{"compound": "monoclinic hafnium oxide", "system": "Ru incorporated on the Hf sublattice, spin-polarized, total moment 2 μB at charge state +2 and 3 μB at charge state +1", "method": "DFT (r2SCAN)", "remark": "a lower electronic state was found; the host also self-traps holes; such energies were too low in their lab check", "vertical excitation energy from the VBM to the defect level, initial charge state +2 [eV]": 1.34}
{"compound": "quartz (silica)", "space_group": "P3_221, No. 154", "system": "Ga incorporated on the Si sublattice complexed with interstitial H, spin state with total moment 1 μB for defect charge -1 and 0 μB for defect charge -2, metastable form of the defect at charge -2", "method": "DFT (r2SCAN)", "remark": "it has rearranged away from the named sites; one charge is never the lowest (negative U); the pair isn't bound at some charges; such energies were too low in their lab check", "vertical photoionisation energy for electron release from charge state -2 [eV]": 3.05, "Eem^vert (h⁺ capture, initial q = -2) [eV]": 3.56}
{"compound": "wurtzite gallium nitride", "space_group": "P6_3mc, No. 186", "system": "Pt incorporated on the Ga sublattice, spin-polarized, total moment 3 μB at charge state 0 and 2 μB at charge state -1", "method": "DFT (r2SCAN)", "remark": "such energies were too low in their lab check", "vertical photoionisation energy for electron release from charge state -1 [eV]": 1.10, "Eem^vert (h⁺ capture, initial q = -1) [eV]": 1.26}
{"compound": "beta-silicon nitride", "system": "As incorporated on the Si sublattice, spin-polarized, total moment 1 μB at charge state -2 and 0 μB at charge state -3", "method": "hybrid DFT (HSE06)", "remark": "it has rearranged away from the named sites; one charge is never the lowest (negative U); such energies were too low in their lab check", "vertical photoionisation energy for electron release from charge state -3 [eV]": 2.16, "Eem^vert (h⁺ capture, initial q = -3) [eV]": 3.60}
{"compound": "4H-SiC", "space_group": "P63mc", "system": "Ti on Si's site, on the quasi-cubic site of Si, net spin 0 μB at charge 0 and 1 μB at charge -1", "method": "DD-r2SCAN", "remark": "such values missed their lab check", "vertical photoionisation energy for electron release from charge state -1 [eV]": 0.76, "Eem^vert (h⁺ capture, initial q = -1) [eV]": 2.74}
{"compound": "IGZO", "space_group": "P2/m, No. 10", "system": "native Ga interstitial, cation-ordered structure, total magnetic moment 1 μB for q = +2 and 0 μB for q = +1, metastable configuration at q = +1", "method": "DFT (r2SCAN)", "remark": "one charge is never the lowest (negative U); the same atoms are lower as another defect; such energies were too low in their lab check", "vertical photoionisation energy for electron release from charge state +1 [eV]": 0.68, "Eem^vert (h⁺ capture, initial q = +1) [eV]": 1.11}